Computed values

## Mo4Pr2O15 (P-1, #2), (100) face
DFT-r2SCAN results
remark: perhaps lowered by a distortion
surface energy: 0.43 J/m²

## Ga3FeTc2 (P4/mmm, #123), (110) face
DFT-r2SCAN results
work function: 4.29 eV

## Ta4Ba3O12 (Im-3m, #229)
r²SCANh results
volume: 13.8 Å³ per atom

## beta-Ti3Au (Pm-3n), (321) surface
DFT-r2SCAN results
work function: 3.63 eV

## stannite SnBeCu2S4, (001) face
DFT-r2SCAN results
ionization energy: 4.85 eV

## InZnPSe (R3m, #160), (11-20) face
r²SCAN+rVV10 results
ionization energy: 5.66 eV

## Rh2LaLiAs2 (P-3m1, #164)
DFT-r2SCAN results
shear modulus: 57 GPa
Young's modulus: 147 GPa

## AlLiGeS4 (I-4, #82)
diffusion Monte Carlo on cohesion (with LDA's fixed nodes) results
cohesive energy by diffusion Monte Carlo: 4.00 eV per atom

## Fe4Pt (I4/m)
DFT-r2SCAN results
magnetic moment: 2.38 μB per atom

## Ir2LaGe2 (P4/nmm, #129)
DFT-r2SCAN results
bulk modulus: 162 GPa

## HfV2B2 (I4/mmm)
DFT-r2SCAN results
formation energy: -0.70 eV per atom

## TiCrO4 (P21/c, #14)
DFT-HSE06 results
calculated band gap: 1.09 eV

## FeMnCaGe2 (P4/nmm, #129)
DFT-r2SCAN results
bulk modulus: 75 GPa

## YScO4 (Cm, #8)
DFT-r2SCAN results
density: 4.67 g/cm³
energy above competing phases: 77 meV/atom
cohesive energy: 6.39 eV/atom

## Cs2S2 (Immm), (011) surface
DFT-r2SCAN results
surface energy: 0.10 J/m²

## Zn4CdSe4S (Imm2, #44)
DFT-HSE06 results
calculated least direct gap: 2.30 eV
calculated band gap with spin-orbit coupling: 2.19 eV

## AuGa (Pnma), (210) surface
DFT (LDA) results
surface energy: 1.05 J/m²

## InRh7 (Fm-3m, #225)
the RPA on the volume (on r²SCAN's orbitals) results
volume by the RPA: 14.41 Å³ per atom

## In2SbAs (P-4m2)
r²SCAN+rVV10 results
bulk modulus: 52 GPa

## Ca3MgMnO6 (R-3c)
r²SCAN+U results
density: 3.88 g/cm³
energy above competing phases: -8 meV/atom

## NiB (Cmcm), (010) surface, no spin
DFT-r2SCAN results
work function: 5.07 eV

## Sn6Fe6Sc (P6/mmm, #191)
DFT-r2SCAN results
formation energy: -0.06 eV per atom

## Cu2ZnSiS4 (Pmn21)
r²SCAN+rVV10 results
formation energy: -0.68 eV per atom

## SnZrTe4 (P2/m, #10)
DFT-r2SCAN results
volume: 34.0 Å³ per atom